| Compound | System | Functional | Remark | ⁷¹Ga quadrupolar coupling constant C_Q [MHz] |
|---|---|---|---|---|
| amorphous InGaZnO4 (cooled at 270 K/ps) | Ga atom (bonded to 4 O at 1.80 to 1.92 Å) (the lower in coupling of 2 such), defect-free, quenched sample 2 | HSE06 on r2SCAN geometries | such values missed their lab check; a learned potential made the glass | -22.1 |